Compound & Space group & System & Functional & Result & lab value \\
\hline
MnFePtPd & Pmmm & fixed MnFePtNi cell & GGA-PBE & magnetic moment 1.81 μB/atom & - \\
MgZnO2 & Cm & -1.2% uniaxial strain along [010] & HSE06@PBE & theoretical band gap 3.60 eV & Mg0.5Zn0.5O (alloy): band gap 4.5 eV (film, metastable solid solution) \\
Li$_{2}$PdH$_{4}$ & I4/mmm & - & r²SCAN & electron effective mass 0.35 m_e & - \\
GaIn2AlO6 & R3 & - & GGA-PBEsol & electron effective mass 0.23 m_e & - \\